Computed values

[DFT-r2SCAN] Nb2MoGa2(101) surface [P4/mbm], 9.3-Å-thick slab: workfunction = 4.04 eV
[DFT-PBEsol] Mn6SiGe [P4/mmm] (remark: doubtful): average DOS within approximately ±0.4 eV of the Fermi level = 0.881 states/eV per atom, spin polarisation near the Fermi level = 71.80 %, highest spin moment of any atom = 2.465 Bohr magnetons, ΔE_mix vs. Fm-3m Mn3Ge and Fm-3m Mn3Si = 2.891 meV atom⁻¹